Simulation summary

[r2SCAN+rVV10] Au₃K₃Br₈ (C2/c): compression modulus = 19 GPa
[r2SCAN+U] GaCoNa₂O₄ (R3̄m): shear modulus of elasticity = 97 GPa, modulus of elasticity = 239 GPa
[r2SCAN+rVV10] Sn₇Cd₈RuSb₈As₈ (P1): theoretical band gap = 0.19 eV
[the study of a defect (r2SCAN, against HSE06's band edges)] ZnSiO₃ (Ibam), hydrogen interstitial defect (Hᵢ): defect formation energy at mid-gap under the most favorable growth conditions = 0.66 eV
[DFT-HSE06] Pb₅TeO₈ (P2₁/c): net magnetization = 0.00 Bohr magnetons per atom
[DFT-r2SCAN] SnHfCu₂ (Fm3̄m), (110) face (remark: on (110), with the saddle 0.58 eV below the gas): energy barrier for dissociating gaseous H₂O on the surface (r²SCAN) = 0.00 eV
[DFT-r2SCAN] Ag₂Lu (I4/mmm), (001) face: surface energy σ = 1.43 J/m²
[DFT-r2SCAN] Al₄CoLa (Pmma): net magnetization = 0.00 Bohr magnetons per atom
[the study of a defect (r2SCAN, against HSE06's band edges)] PaLi₃S₄ (P2/c), tungsten on the protactinium site (W_Pa): defect formation energy at mid-gap under the most favorable growth conditions = 1.08 eV
[DFT-r2SCAN] Na2AgF4 (P21/c): net magnetization = 0.00 Bohr magnetons per atom
[DFT-HSE06] Ir₈As₂₃N (Pm): theoretical band gap = 0.30 eV
[DFT-r2SCAN] V₂TiC₂ (Immm), along: 0 1 0: theoretical tensile strength = 32.1 GPa, critical tensile strain ε_c at peak stress = 10 %